Simulation summary

r²SCAN run on intermetallic LaYGa₃ in Cmcm, no. 63 finished: mean net atomic charge of La from Bader analysis = 1.45 e, mean net atomic charge of Y from Bader analysis = 1.60 e, mean net atomic charge of Ga from Bader analysis = -1.02 e
r²SCAN run on CsPuTeO₆ in Imma, no. 74 finished: electron effective mass m* = 3.10 m_0
r2SCAN with spin–orbit coupling run on intermetallic ZrNi₅ in Cmmm, no. 65 finished: orbital moment of Zr for c-axis magnetisation = -0.003 Bohr magnetons, orbital moment of Zr for a-axis magnetisation = -0.002 Bohr magnetons
r²SCAN run on TiCo2Zn in P4/mmm finished: ħω_p = 3.62 eV, square root of the mean-square Fermi velocity = 4.76 ×10⁵ m/s, bulk resistivity × electron mean free path = 18.4 ×10⁻¹⁶ Ω m², minimum unscreened plasma frequency = 1.33 eV, ħω_p (max) = 4.33 eV, product of resistivity and electron mean free path along the most favourable axis = 13.0 ×10⁻¹⁶ Ω m²
r²SCAN run on intermetallic Fe₁₅Ir in Pm3̄m, no. 221 finished: density ρ = 8.94 g/cm3
r2SCAN+rVV10 run on defect chalcopyrite cadmium gallium telluride in I4̄, no. 82 finished: electron effective mass m* = 0.36 m_0
HSE run on sodium chromium hafnium oxide NaCrHfO₄ in Imma, no. 74 finished: computed VBM–CBM gap = 4.59 eV
r2SCAN+rVV10 run on Y₈AgGe₃Te₄ in R3̄m, no. 166 finished: per-atom electron population of the occupied Ge(4p) states = 3.3, occupied Ge 4p band center relative to the Fermi level = -1.67 eV, per-atom electron population of the occupied Te(5s) states = 1.6, occupied Te 5s band center relative to the Fermi level = -12.13 eV, per-atom electron population of the occupied Te(5p) states = 4.5, occupied Te 5p band center relative to the Fermi level = -3.79 eV
r2SCAN+rVV10 run on (C₆H₆O₂)(C₁₀H₂N₄) in P1̄, no. 2 finished: Bader volume averaged over C sites = 9.6 Å³, Bader volume averaged over H sites = 5.0 Å³, Bader volume averaged over O sites = 16.2 Å³, Bader volume averaged over N sites = 23.3 Å³
r²SCAN run on cerium copper tin sulfide Ce₃CuSnS₇ in P6₃, no. 173 finished: average volume per atom = 23.1 Å³/atom
r2SCAN+rVV10 run on La₈As₃P₃N in R3̄m, no. 166 finished: elastic constant C11 = 123 GPa, elastic constant C12 = 39.6 GPa, elastic constant C13 = 53.2 GPa, elastic constant C33 = 111 GPa, elastic constant C44 = 54.8 GPa, elastic constant C14 = -18.9 GPa
r²SCAN run on intermetallic MgHf₂Al₃ in P6₃/mmc, no. 194 finished: Hf-site μ_spin magnitude (incl. SOC) = 0.14 Bohr magnetons, total spin magnetization with SOC = 0.38 μB per formula unit
r²SCAN run on AuSe2 in P21/m finished: elastic constant C46 = 4.7 GPa
r2SCAN+rVV10 run on lithium thallium zinc bromide LiTlZn₂Br₆ in C2/c, no. 15 finished: principal EFG component V_zz at the Zn site = 1.86 ×10²¹ V/m², (V_xx − V_yy)/V_zz at the Zn site = 0.99, size of the Zn NMR quadrupolar coupling C_Q = 5.48 MHz, highest Zn NQR frequency = 1.45 MHz
r2SCAN+U+rVV10 run on cesium potassium manganese chloride Cs₂KMn₃Cl₉ in R3m, no. 160 finished: per-atom electron population of the occupied Cl(3p) states = 5.7, occupied Cl 3p band center relative to the valence band maximum = -2.24 eV
r²SCAN run on intermetallic Ba₃Au₂Zn₂ in Immm, no. 71 finished: ħω_p = 3.17 eV, square root of the mean-square Fermi velocity = 4.22 ×10⁵ m/s, bulk resistivity × electron mean free path = 23.0 ×10⁻¹⁶ Ω m², minimum unscreened plasma frequency = 2.68 eV, ħω_p (max) = 3.70 eV, product of resistivity and electron mean free path along the most favourable axis = 18.4 ×10⁻¹⁶ Ω m²
r²SCAN run on intermetallic V₂PdPt₃ in Cmmm, no. 65 finished: product of resistivity and electron mean free path along the least favourable axis = 18.9 ×10⁻¹⁶ Ω m²
r2SCAN+rVV10 run on Cs₂PaCl₂F₄ in C2/m, no. 12 finished: magnetization = 0.051 T
r²SCAN run on Rh2O3(III)-type diindium trioxide finished: m_e* (DOS) = 0.19 m_0, N_c at 300 K = 2e+18 cm^-3, energy separation between the two lowest conduction bands = 1.31 eV, m_h* = 6.6 m_0, m_dh* = 21 m_0, effective density of states in the valence band at 300 K = 2.5e+21 cm^-3
r²SCAN run on Mn3RhAs4 in P2/m finished: elastic constant C44 = 31.5 GPa, elastic constant C55 = 61.2 GPa, elastic constant C66 = 58.6 GPa, elastic constant C15 = -1.0 GPa, elastic constant C25 = 3.4 GPa, elastic constant C35 = -7.3 GPa
r²SCAN run on SrScNpO6 in P-31c finished: size of the Sc NMR quadrupolar coupling C_Q = 10.4 MHz, highest Sc NQR frequency = 2.23 MHz, principal EFG component V_zz at the Np site = 28.0 ×10²¹ V/m², (V_xx − V_yy)/V_zz at the Np site = 0.00, principal EFG component V_zz at the O site = 2.88 ×10²¹ V/m², (V_xx − V_yy)/V_zz at the O site = 0.12
r2SCAN+rVV10 run on Cs2CuPS4 in Fddd finished: E_f = -0.91 eV per atom
r2SCAN+rVV10 run on Pb₂Cu₃O₂(NO₃)₂(SeO₃)₂ in Cmc2₁, no. 36 finished: elastic constant C44 = 24.4 GPa, elastic constant C55 = 15.7 GPa, elastic constant C66 = 9.1 GPa
r²SCAN run on TaOSe in P21/c finished: r2SCAN band gap without spin-orbit coupling = 0.11 eV
r²SCAN run on RbBa2(N3)5 in P2/c finished: elastic constant C44 = 12.1 GPa, elastic constant C55 = 13.3 GPa, elastic constant C66 = 10.5 GPa, elastic constant C15 = -7.8 GPa, elastic constant C25 = 1.4 GPa, elastic constant C35 = 2.3 GPa
r2SCAN+rVV10 run on C₆H₁₄N₈O₄ in P2₁/c, no. 14 finished: Bader volume averaged over C sites = 6.3 Å³, Bader volume averaged over H sites = 2.9 Å³, Bader volume averaged over O sites = 17.8 Å³, Bader volume averaged over N sites = 14.9 Å³
r²SCAN run on titanium carbide Ti₆C₅ in C2/m, no. 12 (remark: metallic, and in good metals electrons carry most of the heat) finished: electronic thermal conductivity from the Wiedemann–Franz law at 300 K = 45 W/mK, bulk/shear modulus ratio = 1.25, v_l = 9.71 km s⁻¹, sound velocity v_T (shear mode) = 6.05 km s⁻¹, average sound velocity = 6.66 km s⁻¹, Debye temperature = 889 K, minimum lattice thermal conductivity = 2.4 W/mK
r2SCAN+U shifted to the HSE06 gap run on Li2Cr(PO4)2 in Cc finished: computed excess of the optical onset over the energy gap = 0.04 eV, threshold energy for direct absorption of 10 per micrometer = 2.51 eV, direct-transition absorption coefficient α(589 nm) = 6.3 per μm, ideal PCE at 0.5 μm absorber thickness (direct transitions only) = 24.2 %
r²SCAN run on chromium zinc gallium carbide Cr₄ZnGaC₂ in P6̄m2, no. 187 finished: magnetization = 0.058 T, P(E_F) = 34 %
r²SCAN run on intermetallic Y₁₀In₃Sn₃ in P6̄2m, no. 189 finished: logarithmic volume derivative of the magnetic moment = 0.23, bulk modulus under hydrostatic loading = 60.0 GPa
r2SCAN+U run on potassium uranium neptunium oxide K₄U₃NpO₁₂ in Im3̄m, no. 229 finished: E_f = -3.11 eV per atom
r²SCAN run on PdGeBi in C2/m finished: size of the Ge NMR quadrupolar coupling C_Q = 9.71 MHz, highest Ge NQR frequency = 1.52 MHz, principal EFG component V_zz at the Bi site = 18.4 ×10²¹ V/m², (V_xx − V_yy)/V_zz at the Bi site = 0.07, size of the Bi NMR quadrupolar coupling C_Q = 188 MHz, highest Bi NQR frequency = 31.3 MHz